Calculations on a (0001) film of Ag4Cu (about 11 Å thick ({111} on the underlying cubic axes), with Pd for the outermost Ag) with hybrid DFT (HSE06) yield a DOS within ~0.2 eV of EF of 0.381 states/eV per atom.
Calculations on the (101) surface of Ca5Au4Ge [P4/mmm] (10.4 Å film) with r2SCAN+SOC yield a DOS within ~0.2 eV of EF of 0.506 states/eV per atom.